Computed values

Calculations on a thin film exposing the (100) face of MnPd2Ga (about 8 Å thick ({110} on the underlying tetragonal axes), with In for the outermost Ga) with HSE06 yield an electronic DOS in a window of about ±0.2 eV centered on the Fermi energy of 0.311 states/eV per atom and a maximum local spin moment of 4.545 μB.

With HISS+SOC, we obtain for a thin film exposing the (110) face of YSi2 (about 8 Å thick, with Lu for the outermost Y) an electronic DOS in a window of about ±0.2 eV centered on the Fermi energy of 0.356 states/eV per atom.

With r2SCAN, we obtain for the (001) surface of ScHfAg (space group Pnma) (6.0 Å film) an electronic DOS in a window of about ±0.2 eV centered on the Fermi energy of 1.904 states/eV per atom.

Calculations on the (100) surface of La4In2O (space group I4/mmm) (7.3 Å film) with PBEsol yield an electronic DOS in a window of about ±0.2 eV centered on the Fermi energy of 1.369 states/eV per atom.

Calculations on the (10-10) surface of CrRh2 (space group P63/mmc) (9.2 Å film) with GAM (remark: doubtful) yield an electronic DOS in a window of about ±0.2 eV centered on the Fermi energy of 1.143 states/eV per atom, a spin polarisation near the Fermi level of 0.57 % and a maximum local spin moment of 2.888 μB.

With PBEsol, we obtain for the FeCo4 (110) surface (space group I4/m, tetragonal) (8.8 Å film) an electronic DOS in a window of about ±0.2 eV centered on the Fermi energy of 1.243 states/eV per atom, a spin polarisation near the Fermi level of -72.75 % and a maximum local spin moment of 2.579 μB.

Calculations on the Ba2NbO4 (001) surface (space group I4/mmm, tetragonal) (19.8 Å film) with r2SCAN yield an electronic DOS in a window of about ±0.2 eV centered on the Fermi energy of 0.421 states/eV per atom.

With PBEsol, we obtain for the La2Rh2Au (110) surface (space group Cmmm, orthorhombic) (7.6 Å film) an electronic DOS in a window of about ±0.2 eV centered on the Fermi energy of 0.579 states/eV per atom.

Calculations on the Sr2PdAg (010) surface (space group P21/m, monoclinic) (4.6 Å film) with HSE06 (remark: doubtful) yield an electronic DOS in a window of about ±0.2 eV centered on the Fermi energy of 0.559 states/eV per atom.

With HSE06, we obtain for Sr3Pd2Ge4 (space group C2/m, monoclinic) an electronic DOS in a window of about ±0.2 eV centered on the Fermi energy of 0.336 states/eV per atom.

Calculations on Ba2AgCu (space group R3m, rhombohedral) with HSE06 yield an electronic DOS in a window of about ±0.2 eV centered on the Fermi energy of 0.550 states/eV per atom and a mean Fermi velocity ⟨vF⟩ of 4.333 10⁵ m/s.

With PBEsol, we obtain for the ZrMoSi (010) surface (space group Pnma, orthorhombic) (5.2 Å film) an electronic DOS in a window of about ±0.2 eV centered on the Fermi energy of 0.998 states/eV per atom.

Calculations on the Zr3Ta2C5 (100) surface (space group C2/m, monoclinic) (18.7 Å film) with r2SCAN+SOC yield an electronic DOS in a window of about ±0.2 eV centered on the Fermi energy of 0.354 states/eV per atom.

Calculations on the (010) surface of Mo3CoNi2Si3 (space group Imm2) (6.1 Å film) with PBEsol yield an electronic DOS in a window of about ±0.2 eV centered on the Fermi energy of 0.753 states/eV per atom.

Calculations on the PdTe5 (100) surface (space group P2/m, monoclinic) (5.1 Å film) with r2SCAN+SOC yield an electronic DOS in a window of about ±0.2 eV centered on the Fermi energy of 0.417 states/eV per atom.

With HSE06, we obtain for the (100) surface of NbAu (space group Cmme) (5.4 Å film) an electronic DOS in a window of about ±0.2 eV centered on the Fermi energy of 0.550 states/eV per atom.

With PBEsol, we obtain for the Ag2InSe2S (010) surface (space group Cc, monoclinic) (12.5 Å film) an electronic DOS in a window of about ±0.2 eV centered on the Fermi energy of 0.612 states/eV per atom.

With rVV10, we obtain for a two-dimensional (2D) nanosheet of TaSeTe (space group P3m1, trigonal) (1 layer) an electronic DOS in a window of about ±0.2 eV centered on the Fermi energy of 0.763 states/eV per atom.

Calculations on the Ti2NbAl3 (11-20) surface (space group P-3m1, trigonal) (6.8 Å film) with PBEsol yield an electronic DOS in a window of about ±0.2 eV centered on the Fermi energy of 1.001 states/eV per atom.

With PBEsol, we obtain for the (001) surface of Fe2GeO5 (space group Cmcm) (4.7 Å film) an electronic DOS in a window of about ±0.2 eV centered on the Fermi energy of 0.228 states/eV per atom, a spin polarisation near the Fermi level of -10.70 % and a maximum local spin moment of 2.518 μB.

With SCAN+rVV10, we obtain for TaMo3 (space group Fm-3m) an electronic DOS in a window of about ±0.2 eV centered on the Fermi energy of 0.487 states/eV per atom and a mean Fermi velocity ⟨vF⟩ of 7.206 10⁵ m/s.

With HSE06, we obtain for the CoGa2Al6 (10-10) surface (space group P-62m, hexagonal) (5.9 Å film) an electronic DOS in a window of about ±0.2 eV centered on the Fermi energy of 0.316 states/eV per atom.

With r2SCAN, we obtain for the (110) surface of Cs2NbBr2I4 (space group C2/m) (13.6 Å film) an electronic DOS in a window of about ±0.2 eV centered on the Fermi energy of 1.101 states/eV per atom.

Calculations on the La3B4 (100) surface (space group Immm, orthorhombic) (7.9 Å film) with r2SCAN yield an electronic DOS in a window of about ±0.2 eV centered on the Fermi energy of 0.606 states/eV per atom.

Calculations on the Pd5In2Ge (100) surface (space group Pbam, orthorhombic) (11.2 Å film) with PBEsol yield an electronic DOS in a window of about ±0.2 eV centered on the Fermi energy of 0.367 states/eV per atom.

With HSE06, we obtain for the Hf2RuRh (110) surface (space group P4/mmm, tetragonal) (9.1 Å film) an electronic DOS in a window of about ±0.2 eV centered on the Fermi energy of 0.291 states/eV per atom.

Calculations on the La2RhSn4 (010) surface (space group Amm2, orthorhombic) (11.5 Å film) with r2SCAN+SOC yield an electronic DOS in a window of about ±0.2 eV centered on the Fermi energy of 0.687 states/eV per atom.

Calculations on the (100) surface of PdCu8 (space group I4/mmm) (3.8 Å film) with HISS yield an electronic DOS in a window of about ±0.2 eV centered on the Fermi energy of 0.248 states/eV per atom.

With r2SCAN, we obtain for TiVSn (space group I4/mmm, tetragonal) an electronic DOS in a window of about ±0.2 eV centered on the Fermi energy of 0.633 states/eV per atom.

Calculations on the (110) surface of Ti5WCo4 (space group P4/mmm) (8.5 Å film) with HSE06 yield an electronic DOS in a window of about ±0.2 eV centered on the Fermi energy of 0.530 states/eV per atom.

With HSE06, we obtain for the (110) surface of half-Heusler MgPdSb (space group F-43m) (11.1 Å film) an electronic DOS in a window of about ±0.2 eV centered on the Fermi energy of 0.301 states/eV per atom.

Calculations on the CaMgIn (100) surface (space group P4/nmm, tetragonal) (4.4 Å film) with BEEF-vdW yield an electronic DOS in a window of about ±0.2 eV centered on the Fermi energy of 0.768 states/eV per atom.